Simulation summary

Cu$_3$Ca$_4$Ge (Pmm2) by DFT-r2SCAN → Re ε$_r$ at 633 nm wavelength -4.2, imaginary dielectric function ε$_2$(633 nm) 10
Rh4InAs3 (Imm2) by DFT-r2SCAN → Re ε$_r$ at 633 nm wavelength 4.5, imaginary dielectric function ε$_2$(633 nm) 22
IrRhTiMg (F-43m) by DFT-r2SCAN → Re ε$_r$ at 633 nm wavelength 3.3, imaginary dielectric function ε$_2$(633 nm) 18
lanthanum cobalt oxyphosphide (LaCoPO) (P4/nmm) by DFT-r2SCAN → Re ε$_r$ at 633 nm wavelength 2.2, imaginary dielectric function ε$_2$(633 nm) 9.6
Rh$_3$ScGe$_2$ (P6$_3$/mmc) by DFT-r2SCAN → Re ε$_r$ at 633 nm wavelength 2.3, imaginary dielectric function ε$_2$(633 nm) 16
DyNiAl (P-62m) by DFT-r2SCAN → Re ε$_r$ at 633 nm wavelength 2.8, imaginary dielectric function ε$_2$(633 nm) 21
Ga$_4$Zn$_3$MgCa$_2$ (P-4m2) by DFT-r2SCAN → Re ε$_r$ at 633 nm wavelength -4.6, imaginary dielectric function ε$_2$(633 nm) 20
Ir$_6$MoTi$_5$ (Immm) by DFT-r2SCAN → Re ε$_r$ at 633 nm wavelength 16, imaginary dielectric function ε$_2$(633 nm) 37
Pd$_2$Ca$_2$Sr (C2/c) by DFT-r2SCAN → Re ε$_r$ at 633 nm wavelength -6.1, imaginary dielectric function ε$_2$(633 nm) 8.2
InPdMg$_3$ (C2/m) by DFT-r2SCAN → Re ε$_r$ at 633 nm wavelength -8.0, imaginary dielectric function ε$_2$(633 nm) 22
Zr3Ru2IrGa3 (P-62m) by DFT-r2SCAN → Re ε$_r$ at 633 nm wavelength 12, imaginary dielectric function ε$_2$(633 nm) 16
InCuMg$_2$ (P6$_3$/mmc) by DFT-r2SCAN → Re ε$_r$ at 633 nm wavelength -8.3, imaginary dielectric function ε$_2$(633 nm) 44
Ni5AlTe2 (I4/mmm) by r2SCAN+rVV10 → Re ε$_r$ at 633 nm wavelength -3.4, imaginary dielectric function ε$_2$(633 nm) 23
Al$_7$AgBa$_2$ (P-4m2) by DFT-r2SCAN → Re ε$_r$ at 633 nm wavelength 1.3, imaginary dielectric function ε$_2$(633 nm) 30
Bi$_2$Y$_2$Sr$_2$P (I4/mmm) by r2SCAN+rVV10 → Re ε$_r$ at 633 nm wavelength 9.8, imaginary dielectric function ε$_2$(633 nm) 8.1
WVB$_3$ (Cmcm) by DFT-r2SCAN → Re ε$_r$ at 633 nm wavelength -8.7, imaginary dielectric function ε$_2$(633 nm) 22